## gaseous CHF3
ωB97X-D3(BJ) results
magnitude of the dipole moment: 1.66 D

## SiC (silicon carbide) (No. 186), 30° basal-plane Shockley partial, 4H polytype, Burgers vector 1/3⟨1-100⟩, line along ⟨11-20⟩, glide plane (0001), core structure: shuffle set, without the glide set's core column, dipole array with cores 17 Å apart
DFT-r2SCAN results
remark: not checked against measurements; the cell has little or no gap, so it may not be converged
min. bond angle (C core): 100 deg
largest bond angle in the C core: 121 deg